Calculated properties

With LAK on r²SCAN geometries, we obtain for an O vacancy (charge +1; the missing O was bonded to 1 In, 1 Ga and 1 Zn; nearest metals Ga at 1.9 Å, In at 2.1 Å, Zn at 2.2 Å, Ga at 3.6 Å and Ga at 3.7 Å) in amorphous phase of InGaZnO₄ (3 K/ps quench) (remark: not checked against measurements; a learned potential made the glass; this form is never the stable one in HSE06) a standard deviation of the whole ESR pattern from In, Ga and H hyperfine splittings of 103.9 mT, a standard deviation of the whole ESR pattern from In, Ga and H hyperfine splittings (without the nucleus that adds most) of 23.5 mT and a participation ratio of the spin (as a share of a cell of about 170 atoms) of 0.034.

Calculations on an O vacancy (charge +1; the missing O was bonded to 2 Ga and 1 Zn; nearest metals Ga at 1.8 Å, Ga at 2.0 Å, Zn at 2.6 Å, Zn at 3.0 Å and Zn at 3.4 Å) in a-GaZnO (Ga:Zn = 1:5) with r2SCAN meta-GGA (remark: not checked against measurements; a learned potential made the glass; this form is never the stable one in HSE06) yield a standard deviation of the whole ESR pattern from In, Ga and H hyperfine splittings of 37.9 mT, a standard deviation of the whole ESR pattern from In, Ga and H hyperfine splittings (without the nucleus that adds most) of 22.3 mT and a participation ratio of the spin (as a share of a cell of about 150 atoms) of 0.068.